DFT results

According to r2SCAN + spin-orbit coupling, ZnNi$_9$Co$_2$ (P4/mmm, no. 123) has a magnetocrystalline anisotropy energy per unit volume of 0.64 MJ/m³, an E$_{MCA}$ of 0.047 meV per magnetic atom, a magnetic anisotropy field H$_K$ of 1.8 T, a κ (magnetic hardness) of 1.01 and a theoretical (BH)_max of 158 kJ/m³.
At the r2SCAN + spin-orbit coupling level, Co$_3$La$_2$ (Fdd2, no. 43) shows a magnetocrystalline anisotropy energy per unit volume of 0.17 MJ/m³, an E$_{MCA}$ of 0.037 meV per magnetic atom, a magnetic anisotropy field H$_K$ of 1.2 T, a κ (magnetic hardness) of 1.33 and a theoretical (BH)_max of 25 kJ/m³.